Task: estimate the DFT (PBEsol) result for SnInSb(11-20) [P6$_3$mc, no. 186] (4.2 Å thick).
Answer: work function 4.3 eV

Task: estimate the r2SCAN+D3(BJ) result for a nanosheet of TiCu$_2$Te$_3$ [P2$_1$/m, no. 11] (2 ML).
Answer: work function 4.5 eV

Q: What does hybrid DFT (HSE06) give for RuMo$_8$(1 1 0) [I4/mmm, no. 139] (19.8 Å thick)?
A: The work function is 4.8 eV.

Q: What does hybrid DFT (HSE06) give for the (010) surface of Y6GeTe3Se2 [C2/m] (12.4 Å film)?
A: The work function is 2.7 eV.

Q: What does DFT (r2SCAN) give for SnTi$_2$(10-10) [P6$_3$/mmc, no. 194] (12.2 Å thick)?
A: The work function is 4.2 eV.

Q: What does DFT (r2SCAN) give for filled β-Mn-type Pd$_2$Mo$_3$N(0 0 1) (8.5 Å thick)?
A: The work function is 4.3 eV.

Task: estimate the DFT (PBEsol) result for ZnRu$_2$Cr(1 1 0) [P4/mmm, no. 123] (6.1 Å thick).
Answer: work function 4.9 eV

Task: estimate the DFT (PBEsol) result for Pt$_2$LaSrP$_2$(11-20) [P-3m1, no. 164] (6.2 Å thick).
Answer: work function 3.7 eV

Task: estimate the DFT (PBEsol) result for Al$_6$Ga$_2$Co(10-10) [P-62m, no. 189] (17.8 Å thick).
Answer: work function 4.4 eV

Task: estimate the DFT (PBEsol) result for L21 AlNi$_2$Ta(1 1 0) (12.6 Å thick).
Answer: work function 4.5 eV

Q: What does vdW-DF3-opt1 give for C40 TaGe$_2$(11-20) (6.6 Å thick)?
A: The work function is 4.4 eV.

Q: What does N12 give for WTi$_2$(0 1 0) [P2$_1$/m, no. 11] (6.7 Å thick)?
A: The work function is 4.2 eV.

Task: estimate the DFT (r2SCAN) result for RbSb(0 1 0) [P2$_1$/c, no. 14] (17.9 Å thick).
Answer: work function 3.0 eV

Task: estimate the DFT (PBEsol) result for a neutral Sn vacancy in a sheet of MnSnS4 (36-atom cell).
Answer: work function 6.0 eV

Task: estimate the SOGGA result for Sc$_2$YS$_3$(11-20) [P-3m1, no. 164] (5.6 Å thick).
Answer: work function 2.8 eV

Q: What does MS-PBEl give for Ag$_2$YBa(1 1 0) [P4/mmm, no. 123] (8.0 Å thick)?
A: The work function is 2.5 eV.

Task: estimate the DFT (PBEsol) result for a nanosheet of Ni$_2$TeSe$_3$.
Answer: work function 4.7 eV

Q: What does rev-vdW-DF2 give for a (10-10) film of Hf6CuTe2 (about 13 Å thick (on the ordered crystal's own axes))?
A: The work function is 3.9 eV.

Q: What does N12 give for Al$_4$RhLa$_2$Ge$_2$(1 0 0) [I4/mmm, no. 139] (4.3 Å thick)?
A: The work function is 3.3 eV.

Task: estimate the DFT (PBEsol) result for In$_4$ZnCa$_5$(1 1 0) [P4/mmm, no. 123] (8.0 Å thick) (remark: doubtful: the cells may differ in a second way, such as a distortion that only some of them made, so their differences needn't come from the stated change).
Answer: work function 3.5 eV

Q: What does hybrid DFT (HSE06) give for Al$_2$GaNi$_4$Y(10-10) [R-3m, no. 166] (5.8 Å thick)?
A: The work function is 3.9 eV.

Task: estimate the hybrid DFT (HSE06) result for a (10-10) film of Y2RhGa3 (about 14 Å thick (on the ordered crystal's own axes), with Pb for the outermost Ga).
Answer: work function 3.2 eV

Q: What does MS-B86bl give for Rh$_2$ThB$_2$C(1 0 0) [I4/mmm, no. 139] (5.8 Å thick)?
A: The work function is 4.0 eV.

Q: What does DFT (LDA) give for V$_4$C$_2$PS(11-20) [P-6m2, no. 187] (6.1 Å thick)?
A: The work function is 5.3 eV.

Task: estimate the TM result for a slab cut parallel to the (10-10) plane of IrLa$_2$ (roughly 11 Å in thickness, outermost La sites occupied by Lu).
Answer: work function 3.1 eV

Task: estimate the r2SCAN+SOC result for the (100) surface of CuAuSn [I4/mmm] (4.1 Å film).
Answer: work function 4.3 eV

Task: estimate the DFT (PBEsol) result for the (010) surface of CrAs2 [Cmc21] (17.0 Å film).
Answer: work function 4.8 eV

Task: estimate the DFT (r2SCAN) result for Ti$_6$NO$_2$(11-20) [P-31m, no. 162] (7.7 Å thick).
Answer: work function 3.5 eV

Task: estimate the r2SCAN+D3(BJ) result for a nanosheet of VTe$_5$ [Cmcm, no. 63] (1L nanosheet) (remark: doubtful: the k-mesh, or the interpolation on it, may be too coarse).
Answer: work function 4.5 eV

Q: What does DFT (r2SCAN) give for the (010) surface of WAg [Cmme] (8.9 Å film)?
A: The work function is 4.6 eV.

Task: estimate the DFT (PBEsol) result for PdSr$_3$Ba(1 1 0) [Cmc2$_1$, no. 36] (7.4 Å thick).
Answer: work function 2.3 eV

Q: What does hybrid DFT (HSE06) give for a (001) film of Ti4CSb2 (about 14 Å thick (on the ordered crystal's own axes), with V for the outermost Ti)?
A: The work function is 4.1 eV.